Simulation summary

Crystal  Space group  Case  Theory  Result
Al2Be2NiZn  Pm  at 12 GPa  PBE  unit cell dimension a 5.367 Å; cell length b 4.702 Å; cell length c 6.204 Å; density 4.544 g/cc; mean nearest-neighbour distance 2.216 Å
Al2LaO6Y  R32  +0.8% biaxial strain in the (0001) plane  PBEsol  unit cell dimension a 5.357 Å; cell length c 12.81 Å; density 5.909 g/cc; mean nearest-neighbour distance 1.994 Å; minimum first-shell coordination distance d_min of Y 2.284 Å; d_max from Y to its first coordination shell 2.284 Å